| Compound | Space group | System | Theory | Remark | Result |
|---|---|---|---|---|---|
| ordered In$_{0.2}$Al$_{0.8}$N | Imm2, #44 | neutral aluminum interstitial (Al$_\text{i}$), 50-atom cell, from the pure elements | PBEsol | - | E$_{f}$ 4.75 eV |
| CaLaZn | I4mm, #107 | (100) facet, 5.4 Å film | WC | - | electron work function 2.19 eV |
| ordered AlP$_{0.625}$Sb$_{0.375}$ | Amm2, #38 | neutral phosphorus monovacancy (V$_\text{P}$) (site 1 of 4), 32-atom cell, from the pure elements | HSE06 | doubtful: it includes the strain energy of another functional's geometry | E$_{f}$ 4.48 eV |
| SnGeBi2Te5 | R3m | neutral Ge vacancy, 36-atom cell, from the pure elements | r2SCAN+rVV10 | - | E$_{f}$ 1.18 eV |
| Ni$_{3}$Se$_{4}$O$_{10}$Cl$_{2}$ | C2/m, #12 | - | MACE-MPA-0 (machine-learned potential) | not the ground state | Voigt–Reuss–Hill shear modulus 25.69 GPa; polycrystalline Young's modulus (Hill) 64.31 GPa; Poisson's ratio from the Hill-averaged bulk and shear moduli 0.252 |
| Al2Ti2GeO9 | C2/m | neutral Li interstitial, 56-atom cell | AK13 | - | theoretical widest band gap in the vicinity of the Fermi level 1.998 eV; theoretical HOMO-LUMO gap 0.718 eV |
| Nb$_{2}$Cr$_{3}$Al | R$\bar{3}$m, #166 | - | r2SCAN | - | average DOS within approximately ±0.4 eV of the Fermi level 0.591 states/eV per atom |
| TiVAl$_{2}$ | P4/mmm, #123 | scandium atom occupying a titanium lattice site (Sc$_\text{Ti}$), 1 in 9 | MACE-MPA-0 (machine-learned potential) | - | substitution energy E$_{sub}$ 0.36 eV |
| ZnTiN2 | I-42d | P substituting for N, 1 in 16 | B1WC | - | theoretical widest band gap in the vicinity of the Fermi level 2.087 eV; theoretical HOMO-LUMO gap 2.087 eV |
| ScMnAsO | P4/nmm | - | HSE06 | - | average DOS within approximately ±0.4 eV of the Fermi level 0.265 states/eV per atom; electron spin polarization in an energy window around E$_{F}$ 23.97 %; largest atomic spin magnetic moment 3.625 μB |
| Mg$_{3}$Se$_{2}$Te | Cm, #8 | - | SevenNet-0 (machine-learned potential) | - | elastic tensor component C$_{44}$ 12.83 GPa; Poisson's ratio from the Hill-averaged bulk and shear moduli 0.327; aggregate compressional wave velocity V$_{P}$ 4.235 km/s; S-wave velocity of the polycrystalline material 2.148 km/s; Debye temperature Θ$_{D}$ from the average sound velocity 232.7 K |
| Co$_{4}$Ga$_{3}$Ge | P4/mmm, #123 | (110) facet, 10.0 Å film | LDA | doubtful: it includes the strain energy of another functional's geometry | surface energy γ 1.71 J/m2 |
| Ca$_{2}$BiSbO$_{6}$ | R$\bar{3}$, #148 | - | LDA | doubtful: it includes the strain energy of another functional's geometry | enthalpy of formation -2.35 eV/atom |
| Ca4Ag2ZnGa | R-3m | (11-20) surface, 12.8 Å film | GAM | - | electron work function 3.01 eV |
| Ti$_{8}$C$_{4}$O$_{3}$ | C2/m, #12 | silicon atom occupying a carbon lattice site (Si$_\text{C}$) (site 3 of 3), 1 in 8 | PBEsol | - | substitution energy E$_{sub}$ 3.71 eV |
| TaNb$_{6}$C$_{3}$N$_{4}$ | Cm, #8 | neutral tantalum-on-niobium antisite defect (Ta$_\text{Nb}$) (site 6 of 6), 42-atom cell | HSE06 | - | average DOS within approximately ±0.4 eV of the Fermi level 0.380 states/eV per atom |
| V$_{3}$Cu | Pm$\bar{3}$n, #223 | - | r2SCAN | - | average DOS within approximately ±0.4 eV of the Fermi level 1.153 states/eV per atom; electron spin polarization in an energy window around E$_{F}$ 16.39 %; largest atomic spin magnetic moment 0.380 μB |
| Nb5Se4 | I4/m | S substituting for Se, 1 in 12 | r2SCAN+SOC | doubtful: it includes the strain energy of another functional's geometry | substitution energy E$_{sub}$ -0.50 eV |
| Rb$_{2}$ReCl$_{6}$ | Fm$\bar{3}$m, #225 | neutral chlorine monovacancy (V$_\text{Cl}$), 36-atom cell, from the pure elements | r2SCAN+D3(BJ)-ATM | not the ground state; doubtful: it includes the strain energy of another functional's geometry | E$_{f}$ 3.11 eV |
| RhPoAt | C2/m, #12 | two-dimensional (2D) nanosheet, 1 layer | rev-vdW-DF2 | - | theoretical min. direct gap 0.874 eV |
| Hf$_{2}$VS$_{4}$Te$_{2}$ | - | chlorine atom occupying a sulfur lattice site (Cl$_\text{S}$) (next to 1 Hf and 2 V) in a sheet, 1 in 12 | HSE06 | - | largest atomic spin magnetic moment 1.786 μB |
| ZrRuAl | P31m | neutral Al vacancy, 27-atom cell | BEEF-vdW | - | average DOS within approximately ±0.4 eV of the Fermi level 0.690 states/eV per atom |
| Y$_{3}$NiAlS$_{7}$ | P6$_{3}$, #173 | arsenic atom occupying a sulfur lattice site (As$_\text{S}$) (site 3 of 3), 1 in 14 | r2SCAN0 | doubtful | theoretical widest band gap in the vicinity of the Fermi level 2.250 eV |
| Cd3S2Se | P63mc | (10-10) surface, 3.6 Å film | PBEsol | - | electron affinity χ 3.80 eV |
| CaMg$_{2}$Y$_{3}$ | P4/mmm, #123 | (110) facet, 7.9 Å film | SG4 | doubtful: it includes the strain energy of another functional's geometry | surface energy γ 0.91 J/m2 |
| Cs$_{3}$InBr$_{4}$ | I4/mmm, #139 | - | PBEsol | - | incompressibility 14 GPa |
| Sc2HfB6 | P6/mmm | - | r2SCAN | - | theoretical band gap 0.00 eV |
| Pd$_{2}$PtB$_{2}$ | C2, #5 | - | r2SCAN | - | average DOS within approximately ±0.4 eV of the Fermi level 0.155 states/eV per atom; Voigt–Reuss–Hill shear modulus 66.02 GPa; polycrystalline Young's modulus (Hill) 179.1 GPa; ΔH$_{mix}$ relative to Pt$_{3}$B$_{2}$ (R$\bar{3}$c) and Pd$_{3}$B$_{2}$ (R$\bar{3}$c) -22.86 meV/atom; Poisson's ratio from the Hill-averaged bulk and shear moduli 0.356; aggregate compressional wave velocity V$_{P}$ 5.021 km/s |
| NdScGe | I4/mmm, #139 | (001) facet, 7.9 Å film | WC | doubtful: it includes the strain energy of another functional's geometry | surface energy γ 0.77 J/m2 |
| CsRb$_{2}$Au$_{3}$As$_{2}$ | R$\bar{3}$m, #166 | silver atom occupying a gold lattice site (Ag$_\text{Au}$), 1 in 12 | PET-OMat-S (machine-learned potential) | - | substitution energy E$_{sub}$ 0.38 eV |
| Cd6S2Se3Te | P31m | neutral Cd vacancy (next to 2 S, 1 Se and 1 Te), 36-atom cell | DSH | - | theoretical widest band gap in the vicinity of the Fermi level 1.136 eV; largest atomic spin magnetic moment 0.551 μB |
| ordered WS$_{0.5}$Se$_{1.5}$ | Imm2, #44 | neutral selenium monovacancy (V$_\text{Se}$) (site 3 of 3), 24-atom cell | B1WC | - | theoretical widest band gap in the vicinity of the Fermi level 1.420 eV; theoretical HOMO-LUMO gap 1.420 eV |